Calculated properties

We ran r2SCAN on α-FeSi2 in contact with CdS (10-10) and found that its interface energy is 1.79 J/m². When Hf5Ga3 in contact with Ga2AsSb (001) is calculated with r2SCAN, the interface energy is 0.31 J/m².